Compound, Case, Functional, Remark, Minimum Ti–O bond length [Å], Longest Ti-O bond distance [Å]
hydroxylated anatase TiO2(001) surface (4.7 terminal OH/nm²), "surface Ti atom (bonded to 6 O; 1.5 Å below the adsorbate-free surface's top heavy atom) beside intact adsorbed Hf(NMe2)4, θ = 0.78 nm⁻²", r²SCAN+rVV10, "the real surface's full reconstruction is left out; at best metastable, as a reacted form is lower", 1.83, 2.17